| Formula | Space group | System | expt. | Functional | Remark | Result |
|---|---|---|---|---|---|---|
| CaPb4S5 | I4/m | Ga substituting for Pb, 1 in 12 | - | AM05 | - | calculated widest gap in the density of states around EF 0.527 eV; calculated energy of the lowest unoccupied state relative to the highest occupied state 0.000 eV |
| Zn2SeTe | I-42d | - | - | Stillinger-Weber (force field) | - | modulus of rigidity (Hill average) 31.97 GPa; VRH-averaged elastic modulus E 83.94 GPa; elastic constant C11 106.5 GPa; elastic constant C12 56.67 GPa; elastic constant C13 59.17 GPa; elastic constant C33 109.4 GPa |
| V4InAlC2 | P-6m2 | (11-20) surface, 5.9 Å film | - | r²SCAN | - | surface energy γ 2.6 J/m2 |
| ZnRuZr2 | P4/mmm | (110) surface, 9.2 Å film | - | r²SCAN | - | average distance from each atom to its closest neighbor 2.755 angstrom; distance between the top and bottom atomic planes of the slab 7.010 angstrom; separation of the closest pair of atoms 2.665 angstrom |
| ZnZr2N | Cmcm | (100) surface, 4.9 Å film | - | r2SCAN+SOC | - | surface energy γ 2.1 J/m2 |
| InGa2AlO6 | C2/c | (001) surface, 10.4 Å film | - | r²SCAN | - | calculated lowest direct band-gap energy E_dir 2.215 eV |
| AlK2F6 | P-3m1 | (10-10) surface, 9.7 Å film | - | HSE06 | doubtful: it includes the strain energy of another functional's geometry | surface energy γ 0.2 J/m2 |
| Ca3Cu8Ga3 | P-1 | Hf substituting for Ca (15-fold site), 1 in 6 | - | HSE06 | - | ΔE_sub -0.1 eV |
| Mo2ReS4Se2 | Cm | sheet, 1 layer | - | r2SCAN+D3(BJ) | - | density of states within about 0.2 eV of the Fermi energy 0.503 states/eV per atom |
| La5Si3O | Fmmm | F atom occupying an O lattice site (F_O), 1 in 4 | - | PBEsol | doubtful: the cells may differ in a second way, such as a distortion that only some of them made, so their differences needn't come from the stated change | density of states within about 0.4 eV of the Fermi energy 0.846 states/eV per atom |
| TiZr3O8 | Cmmm | (010) surface, 10.2 Å film | - | PBEsol | - | ionization potential (IP) 6.8 eV |
| GaS | Pnnm | (010) surface, 9.3 Å film | bulk GaS (P63/mmc): band gap = 2.5 eV | r²SCAN | - | calculated band gap 0.0 eV |
| RuSeTe | P2_1/c | (010) surface, 12.3 Å film | - | r²SCAN | - | electron affinity (EA) 4.6 eV |
| Sn2O3 | C2/m | sheet, 1 layer | - | r2SCAN+D3(BJ)-ATM | - | electron affinity (EA) 3.2 eV |
| LaY2Ir7Cu2 | C2/m | Lu substituting for Y, 1 in 6 | - | BEEF-vdW | doubtful: it includes the strain energy of another functional's geometry | ΔE_sub 0.1 eV |
| Ta2CS2 | - | sheet | - | PBEsol | - | workfunction 5.4 eV |